Calculated properties

* WCo (R-3m): DFT-r2SCAN magnetic moment per atom 0.19 μ_B/atom
* Ba6Pt2Zn (P-31m): DFT-r2SCAN net spin moment μS from a spin-orbit calculation 0.11 μB per formula unit
* La3RhPt (#11): DFT-r2SCAN average Bader volume per La atom 27.0 Å³, average Bader volume per Rh atom 29.9 Å³, average Bader volume per Pt atom 36.3 Å³
* La2AuAs (#63): r2SCAN+rVV10 interband ε2 averaged over 800–2500 nm 19